Calculated properties

At the WC level, ZrHf2C3(10-10) surface (space group P-3m1, #164) (thickness t = 11.3 Å) shows a density of states within about 0.2 eV of the Fermi level of 0.458 states/eV per atom. At the rev-vdW-DF2 level, NbTa2Si6 (space group C222, #21) shows a density of states within about 0.2 eV of the Fermi level of 0.365 states/eV per atom. According to r²SCAN+SOC, Si6C3SnGe2(010) surface (space group Cm, #8) (thickness t = 10.8 Å) has a density of states within about 0.2 eV of the Fermi level of 0.200 states/eV per atom. According to PBEsol, the (111) surface of Ru (space group Fm-3m) (4.3 Å film) has a density of states within about 0.2 eV of the Fermi level of 1.420 states/eV per atom.